First-principles data

Task: estimate the HISS result for O interstitial in low-density amorphous InGaZnO4 (4.75 g/cm³) (at a site where it rests at charge 0 as a peroxide ion, with O bonded to Zn at 2.01 Å, In at 2.25 Å, and O bonded to Ga at 1.90 Å, In at 2.27 Å, Fermi level at the conduction band minimum, against ½O2) (remark: a learned potential made the glass; not checked against measurements, and a related check on crystals missed; a single hole may be bound too weakly; one site in one model; includes a lasting rearrangement of the glass; a lower form of another sort isn't counted).
Answer: formation energy (charge -1) -0.31 eV